r2SCAN+U gives MnCdTl2F6 (space group Fm-3m) a mean spins with what they induce (Mn) of 5 μB. r²SCAN gives PaCrSr2S6 (space group P21/c) a mean spins with what they induce (Cr) of 3 μB. r2SCAN+rVV10 gives TcRb2Br6 (space group Fm-3m) a mean spins with what they induce (Tc) of 3 μB. r²SCAN gives Co2Na4Rb2O5 (space group P42/mnm) a mean spins with what they induce (Co) of 2.87 μB.